Within PET-OMAD-S (machine-learned potential), Cd5ZnS5Se (space group P3m1, No. 156) is found to have a lowest optical phonon at the zone centre (negative if imaginary) of 25.04 cm⁻¹.
Within DFT-PBE, AlTaO4 (space group I-4m2, No. 119) is found to have a lowest optical phonon at the zone centre (negative if imaginary) of 168.2 cm⁻¹, a mean electronic relative permittivity of 4.414, a long-wavelength refractive index (mean over directions) of 2.101 and a birefringence (extraordinary less ordinary index) of 0.009.
Within vdW-DF, RbCdF3 (space group Pm-3m) (on the lattice of RbZnF3) is found to have a lowest optical phonon at the zone centre (negative if imaginary) of -64.63 cm⁻¹.
ordered In0.2Ga0.6Al0.2Sb (space group Imm2, No. 44) was studied in SevenNet-0 (machine-learned potential), where its lowest optical phonon at the zone centre (negative if imaginary) equals 34.91 cm⁻¹.
Ta4NiAl11 (space group C222) was studied in SevenNet-0 (machine-learned potential), where its lowest optical phonon at the zone centre (negative if imaginary) equals 10.69 cm⁻¹.
Within rigid-ion Morse (force field), Li2O (space group Fm-3m, No. 225) (+2.4% (110) biaxial strain) is found to have a lowest optical phonon at the zone centre (negative if imaginary) of 443.0 cm⁻¹.
Within GFN1-xTB (tight binding), Ga2AlAs3 (space group Imm2, No. 44) (+2% (001) biaxial strain, out-of-plane dimension fixed) is found to have a lowest optical phonon at the zone centre (negative if imaginary) of 64.54 cm⁻¹.
Within MACE-MPA-0 (machine-learned potential), ordered Mg0.5Zn0.5O (space group Pmn21, No. 31) (-3% uniaxial deformation along [010], cell otherwise fixed) is found to have a lowest optical phonon at the zone centre (negative if imaginary) of 108.0 cm⁻¹.
Within GFN1-xTB (tight binding), Ga2AlP2As (space group P3m1, No. 156) is found to have a lowest optical phonon at the zone centre (negative if imaginary) of 54.46 cm⁻¹.
ordered Ta0.5Nb0.5W (space group F-43m, No. 216) was studied in DFT-PBEsol, where its lowest optical phonon at the zone centre (negative if imaginary) equals 162.9 cm⁻¹.
1T-HfS2 (space group P-3m1) was studied in optB88-vdW, where its lowest optical phonon at the zone centre (negative if imaginary) equals 147.6 cm⁻¹.
Within SevenNet-0 (machine-learned potential), L10 TiGa (+2.4% (001) biaxial strain) is found to have a lowest optical phonon at the zone centre (negative if imaginary) of 155.1 cm⁻¹.
RhCuAl (space group Fmmm, No. 69) was studied in MACE-MPA-0 (machine-learned potential), where its lowest optical phonon at the zone centre (negative if imaginary) equals -141.6 cm⁻¹.
Within DFT-PBE, ordered Si0.5Ge0.5 (space group Pmma, No. 51) (+2.4% (100) biaxial strain) is found to have a lowest optical phonon at the zone centre (negative if imaginary) of 103.3 cm⁻¹.
elpasolite Cs2NaBiF6 was studied in MACE-MPA-0 (machine-learned potential), where its lowest optical phonon at the zone centre (negative if imaginary) equals 49.67 cm⁻¹.
NaNbS2 (space group P63/mmc) (-3% biaxial strain in the (10-10) plane) was studied in PET-OMAD-S (machine-learned potential), where its lowest optical phonon at the zone centre (negative if imaginary) equals 58.58 cm⁻¹.
Within MACE-MPA-0 (machine-learned potential), TaNb2MoCo8 (space group R3m) is found to have a lowest optical phonon at the zone centre (negative if imaginary) of 52.81 cm⁻¹.
Li2TaNbS6 (space group R3) (+1% biaxial strain in the (0001) plane) was studied in DFT-PBE, where its lowest optical phonon at the zone centre (negative if imaginary) equals 64.15 cm⁻¹.
ScAlO3 (space group R3c) (at 2 GPa) was studied in MACE-MPA-0 (machine-learned potential), where its lowest optical phonon at the zone centre (negative if imaginary) equals 228.5 cm⁻¹.
Ge3C (space group C2/m, No. 12) was studied in GFN1-xTB (tight binding), where its lowest optical phonon at the zone centre (negative if imaginary) equals 40.35 cm⁻¹.
Within DFT-PBE, HfZrCN (space group P3m1) is found to have a lowest optical phonon at the zone centre (negative if imaginary) of 156.5 cm⁻¹.
beta-LiAl (+3% uniaxial deformation along [001], cell otherwise fixed) was studied in PBE+D3(BJ), where its lowest optical phonon at the zone centre (negative if imaginary) equals 274.9 cm⁻¹.
InP (-4.5% (001) biaxial strain) was studied in Vashishta (force field), where its lowest optical phonon at the zone centre (negative if imaginary) equals 330.5 cm⁻¹.
Within PET-OMAD-S (machine-learned potential), MoAlN2 (space group P3m1, No. 156) is found to have a lowest optical phonon at the zone centre (negative if imaginary) of 178.2 cm⁻¹.